Calculated properties

r²SCAN predicts that GaSn₃ (space group Cmcm, No. 63) has a Ga 4s partial density of states at the Fermi level per eV per Ga atom of 0.079, a Ga 4p partial density of states at the Fermi level per eV per Ga atom of 0.25, a Sn 5s partial density of states at the Fermi level per eV per Sn atom of 0.073 and a Sn 5p partial density of states at the Fermi level per eV per Sn atom of 0.35.
r²SCAN predicts that Cs₂Au₃Tl (space group Pmma, No. 51) has a thallium electric field gradient (Vzz) of 23.9 ×10²¹ V/m² and an EFG asymmetry (Tl) of 0.03.
r²SCAN+rVV10 shifted to the HSE06 gap gives KNpH2F8 (space group P-1) a lowest photon energy with direct absorption coefficient α_dir ≥ 1 μm⁻¹ of 6.20 eV, a calculated absorption onset relative to the band gap of 2.54 eV, a lowest photon energy with direct absorption coefficient α_dir ≥ 10 μm⁻¹ of 6.41 eV, an absorption coefficient at 589 nm from direct transitions of 0.00 per μm and an ideal solar conversion efficiency of a 0.5 micron thick PV cell without phonon-assisted absorption of 0.1 %.
r²SCAN predicts that LaY3O6 (space group Ia-3) has a bulk/shear modulus ratio of 2.42, a compressional wave velocity of 6.47 km s⁻¹, a vt of 3.34 km s⁻¹, a mean sound velocity vm of 3.74 km s⁻¹, a Debye characteristic temperature of 444 K and a theoretical minimum κL of 1.2 W m-1 K-1.
r²SCAN+rVV10 gives CsHIBr (space group Pm, No. 6) a per-atom electron population of the occupied Cs(5p) states of 6.0, a barycentre of the filled part of the Cs 5p band referenced to the valence band edge Ev of -7.12 eV, a per-atom electron population of the occupied H(1s) states of 0.7, a barycentre of the filled part of the H 1s band referenced to the valence band edge Ev of -5.07 eV, a per-atom electron population of the occupied I(5p) states of 5.5 and a barycentre of the filled part of the I 5p band referenced to the valence band edge Ev of -0.51 eV.
r²SCAN predicts that Co3Ni (space group P-6m2) has a 400–700 nm absorption cross section per volume of a sphere in water in the small-particle limit of 11 μm²/μm³ and a 700–1350 nm absorption cross section per volume of a sphere in water in the small-particle limit of 3.8 μm²/μm³.
r²SCAN+rVV10 gives CdSe (space group Pmmn, No. 59) a per-atom electron population of the occupied Cd(4d) states of 10, a barycentre of the filled part of the Cd 4d band referenced to the valence band edge Ev of -7.91 eV, a per-atom electron population of the occupied Se(4p) states of 5.2 and a barycentre of the filled part of the Se 4p band referenced to the valence band edge Ev of -1.92 eV.
r²SCAN gives Ca₂Au₅Ga₂ (space group P4/mmm, No. 123) a nearest-neighbour Ga–Ga distance of 2.49 Å, a distance between the nearest gold and gallium atoms of 2.55 Å, a nearest-neighbour Au–Au distance of 3.03 Å and a distance between the nearest calcium and gold atoms of 3.03 Å.
r²SCAN predicts that Ca₃PdIn₃Si₂ (space group P6̄2m, No. 189) has a plasma frequency of 3.26 eV, a vF,rms of 5.93 ×10⁵ m/s, a ρλ of 29.5 ×10⁻¹⁶ Ω m², a lowest free-carrier plasma energy of 3.19 eV, a maximum plasma energy ħω_p of 3.37 eV and an electrical resistivity times electron mean free path (ρ·λ) for transport along the best axis of 24.7 ×10⁻¹⁶ Ω m².
r²SCAN predicts that K₂Hf(AsO₄)₂ (space group P3̄, No. 147) has a ⟨q_Bader⟩(K) of 0.89 e, a ⟨q_Bader⟩(Hf) of 2.82 e, a ⟨q_Bader⟩(As) of 2.85 e and a ⟨q_Bader⟩(O) of -1.29 e.
r²SCAN+rVV10 gives Cs₂BaSnO₄ (space group I4̄, No. 82) a mean atomic volume of 23.8 Å³/atom.
r²SCAN+U gives Li₂LaCeF₈ (space group I4̄, No. 82) a distance between the nearest lithium and fluorine atoms of 1.89 Å, a distance between the nearest cerium and fluorine atoms of 2.38 Å and a distance between the nearest lanthanum and fluorine atoms of 2.40 Å.